DFT results

1. one antimony atom on an unsupported GaS monolayer with one sulfur vacancy on the upper side: RPBE on r2SCAN+rVV10 geometries (remark: the same calculation in r2SCAN+rVV10 missed its lab check; may not be converged) binding energy (at its deepest site, against the free atom, positive if bound) 1.79 eV, energy relative to the free atom (at the transition state for passing through) 1.52 eV, energy relative to an adatom on the pristine sheet (at its deepest site) -1.89 eV, energy relative to an adatom on the pristine sheet (at the transition state for passing through) 1.43 eV
2. Fe adatom on a freestanding 2H-WS2 monolayer: HSE06 hybrid DFT (remark: such values missed their lab check) transition level above valence band (+1/0) 1.58 eV, transition level below conduction band (+1/0) 0.78 eV, transition level relative to the vacuum level (+1/0) -4.53 eV
3. reaction Rh(EtCp)(CO)* → Rh(EtCp)* + CO* on Rh(111): harmonic transition-state theory on rev-vdW-DF2 (remark: this method missed its lab check on barriers) log10 of the forward rate constant in s⁻¹ (200 °C) 11.5, log10 of the forward rate constant in s⁻¹ (300 °C) 11.7, log10 of the forward rate constant in s⁻¹ (400 °C) 11.9, log10 of the backward rate constant in s⁻¹ (300 °C, per site at unit coverages) 10.9
4. clean Ru(0001), Cl atom (bonded to 3 Ru of the surface; one of 2 alike) of the adsorbed product of the step MoCl4* → MoCl3* + Cl* (earlier: MoCl5 dissociates at its bond to Cl), coverage 0.99 per nm²: PBEsol ΔSCF on r2SCAN+rVV10 geometries (remark: its lab check passed, but had no case like this; the product may have lower forms) core-level Cl 2p3/2 binding energy (from the Fermi level, calibrated to one measured line) 198.87 eV
5. substitutional magnesium impurity on a host site 2.2 Å below the stepped (211) face of iridium: r2SCAN+rVV10 on rescaled rev-vdW-DF2 geometries (remark: the same calculation in rev-vdW-DF2 missed its lab check on pure metals) substitution energy (Mg taken from solid Mg, Ir returned to solid Ir) -1.25 eV, segregation energy (from the like site 4.6 Å deep, negative if this site is favored) -0.63 eV
6. InP cluster model In(OH)2(H2O)-PH2 at the first transition state of its NH3-facilitated In–P hydrolysis in water, 3 further explicit waters, etchant at 1 mol/L, hydrolysis; at this point: H transfer: B3LYP-D4/C-PCM In-P distance (bond to the leaving group) 2.632 Å, magnitude of the imaginary frequency 948 cm-1
7. third intermediate in the aqueous cleavage of the Si-O bond of Si(OSiH3)2F-OSiH3 (a cluster model of SiO2) by water (helped by H2PO4⁻), 3 further explicit waters, etchant at 1 mol/L, associative path; at this point: adduct: ωB97M-V/SMD//B3LYP-D4 Si-O Wiberg bond order (bond to the leaving group) 0.37, intrinsic atomic orbital charge on the central Si 1.92 e, intrinsic atomic orbital charge on the leaving O -0.87 e
8. dissociative ionization of gaseous TaHF2 into TaHF + F⁺ + 2 e⁻ by electron impact: r2SCAN-D4//ωB97X-D3(BJ) (remark: not checked against measurements; a ground state's spin is unsure) thermochemical threshold energy at 0 K 24.51 eV
9. amorphous In-Ga-O with In:Ga = 1:5, Ga atom (bonded to 4 O; 3.93 Å from the defect) at interstitial H (charge -1; as a hydroxyl; nearest metals Ga at 2.6 Å, Ga at 2.6 Å, Ga at 2.7 Å, Ga at 2.8 Å and Ga at 2.8 Å): HSE06 on r2SCAN geometries (remark: such values missed their lab check; a learned potential made the glass; metals trap two of the electrons, and in HSE06 such forms are almost never as stable as charge +1; includes a lasting rearrangement of the glass) quadrupole coupling C_Q of ⁷¹Ga -16.0 MHz
10. zincblende zinc selenide in F-43m, #216, P at an interstitial site: DD-RSH-CAM (remark: a lower state may be missing; this method missed its lab check) transition level above valence band (+3/+1) 0.55 eV, transition level below conduction band (+3/+1) 2.53 eV
11. reaction Ni(tmeda)Cl2* → Ni(CH3N(CH2)CH2CH2N(CH3)CH3)Cl2* + H* on Ni/Si-terminated NiSi(111), tmeda: tetramethylethylenediamine: optB88-vdW//rev-vdW-DF2 (remark: this method puts whole depositions too far uphill) reaction energy (each species adsorbed separately) -1.60 eV
12. pristine Ru(0001) against a methylated amorphous SiO2 model of SiOCH bearing 2.8 Si-CH3 and 1.4 OH groups per nm², initial uptake of RuO4 with no inhibitor, precursor at 10 Pa: transition-state theory on r2SCAN+rVV10 (no better than guessing on published processes) (remark: this method missed its lab check on sticking probabilities; first steps on ideal surfaces, not a film's selectivity; one patch of a glass that a learned potential made; the slab may have a lower form; this approach missed its lab check on selectivity; uptake on Ru(0001) may be too high; uptake on SiOCH may be too low) log10 of the uptake rate on Ru(0001) over that on SiOCH (150 °C) 13.2, log10 of the uptake rate on Ru(0001) over that on SiOCH (250 °C) 11.5, log10 of the uptake rate on Ru(0001) over that on SiOCH (350 °C) 10.2
13. B4Rh4Y in P42/nmc, #137, r2SCAN structure: r2SCAN + Boltzmann transport with a constant mean free path (remark: this method missed its lab check) ordinary weak-field Hall coefficient at 295 K (negative if electron-like) (field along a) -0.136 ×10⁻¹⁰ m³/C, ordinary weak-field Hall coefficient at 295 K (negative if electron-like) (field along c) -3.53 ×10⁻¹⁰ m³/C, ordinary weak-field Hall coefficient at 295 K (negative if electron-like) (averaged over directions) -1.27 ×10⁻¹⁰ m³/C
14. amorphous Al2O3 with 7.2 OH/nm², reaction [C6H5O]* + MoCl5 → Cl* + [C6H5O]MoCl4 at a full inhibitor layer of phenol (bound by phenol + OH* → C6H5O* + H2O; 3.6 per nm²), 1.11 nm² cell, gas at 10 Pa: transition-state theory on r2SCAN+rVV10 (remark: not checked against measurements; from a constrained structure, not a true saddle; one patch of a glass that a learned potential made; the constraint may raise the top; the products lie above the transition state; the slab has a lower form; with estimated vibrations) log10 of the net rate per site in s⁻¹, ignoring competing reactions (250 °C) -5.2, log10 of the net rate per site in s⁻¹, ignoring competing reactions (400 °C) -4.6, log10 of the net rate per site in s⁻¹, ignoring competing reactions (550 °C) -4.2
15. non-crystalline Al2O3 layer over a non-crystalline InGa3Zn2O8 underlayer, Al atom (bonded to 5 O at 1.75 to 2.07 Å; 2.2 Å from the defect's centre; 2.9 Å into the amorphous Al2O3 from the interface) at an O vacancy (charge +2; 5.2 Å into the amorphous Al2O3 from the interface) in a stack: PBEsol ΔSCF on HSE06 geometries (remark: atoms' shifts narrowly missed their lab check; one small model of the interface; the frozen core made Al's shifts 12% off in test molecules) core-level Al 2p binding-energy shift (relative to the same atom without the defect) 0.87 eV, initial-state part of the Al 2p shift (relative to the same atom without the defect) 0.89 eV, final-state (screening) part of the Al 2p shift (relative to the same atom without the defect) -0.02 eV
16. antipolar orthorhombic (Pbca) HfO2 with Ba on 3.12% of the cation sites and compensating vacancies on 1.56% of the O sites, clamped to the polar phase's (001) plane at -1% biaxial strain, in its own lowest orientation, one quasi-random Hf31BaO63 cell: r2SCAN+rVV10 (remark: not checked against measurements) energy relative to the polar Pca21 film -24.9 meV per formula unit
17. the gas-phase reaction ZrMe4 → ZrMe3 + Me: a collision-limit estimate on ωB97M-V//PBE0-D3(BJ) (remark: not checked against measurements) log10 of an upper bound on the high-pressure rate constant in s⁻¹ (200 °C) -16.5, log10 of an upper bound on the high-pressure rate constant in s⁻¹ (300 °C) -10.4, log10 of an upper bound on the high-pressure rate constant in s⁻¹ (400 °C) -6.1
18. WC (tungsten carbide) in P-6m2, #187, H interstitial migration, no tunneling, in the fastest direction, along [001], under 1 bar of H2, as if the solution stayed dilute and no compound formed: PBEsol + harmonic transition-state theory on rescaled r2SCAN geometries and vibrations (remark: not checked against measurements) log10 of the permeability in atoms/(m s) (100 °C) 5.4, log10 of the permeability in atoms/(m s) (400 °C) 11.8, log10 of the permeability in atoms/(m s) (800 °C) 14.9
19. wurtzite zinc oxide, Si dopant on a Zn site, charge +2, C3v symmetry, local vibrational mode: the 2nd highest of 3, mainly a stretch of O-Si: HSE06 at r2SCAN's lattice (remark: its lab check passed, but had no case like this) harmonic wavenumber 836 cm-1
20. the reaction CHC* → C2* + H* on Al-terminated Al3Ti(110): optB88-vdW//rev-vdW-DF2 (remark: not checked against measurements) reaction energy (each species adsorbed separately) 0.47 eV
21. slab model of the orthorhombic Pbcn HfO2 (010) surface (free-standing, 8 cation layers), indexed on a 4.9 × 5.7 × 5.2 Å cell, bare: r2SCAN+rVV10 (remark: not checked against measurements; the k-mesh can miss a band edge) electron affinity (from the bulk band edge, mean of both faces) 2.43 eV
22. α-quartz SiO2(0001) with a geminal silanol density of 9.7 × 10^14 OH/cm², etch step (*O)2Si(OH)2 + HF(g) + H2O(g) → (*O)2SiF(OH) + H2O(g) + H2O(g) (HF replacing OH, with H2O as the proton's relay), 1.44 nm² cell: ωB97M-V//r2SCAN+rVV10 with a CCSD(T) cluster correction (remark: r2SCAN+rVV10 missed its lab check on barriers) activation barrier (from the adsorbed state) 0.88 eV, transition-state energy (relative to the separated reactants) -0.01 eV, reverse barrier (from the adsorbed products) 1.13 eV, overall barrier (largest rise from any state to a later one, desorption included) 1.04 eV
23. clean Ge(100)-p(2×2) surface with asymmetric dimers, C atom (bonded to H, O and 2 C) of intact adsorbed iPrOH, coverage 0.78 per nm²: HSE06 ΔSCF on r2SCAN+rVV10 geometries (remark: less sure, as electrons probably drifted into a level that the hole pulls down) core-level C 1s binding energy (from the vacuum level of the adsorbate-free surface, calibrated to one measured line) 291.76 eV
24. Y adatom on free-standing graphene with a divacancy having 4 edge C atoms substituted by O: HSE06+rVV10 on r2SCAN+rVV10 geometries (remark: not checked against measurements; a trap on the path costs more to leave; leaving the opening costs more) barrier to pass through the sheet from where it lands 1.02 eV